diamond cubic Si, Cr_i–In_Si pair, net magnetization 4 μB (q = +1), 5 μB (q = 0); DFT-r2SCAN; ΔQ in the one-dimensional configuration coordinate diagram (+1/0): 1.37 amu^½ Å; largest shift in atomic position between the relaxed +1 and 0 charge states: 0.09 Å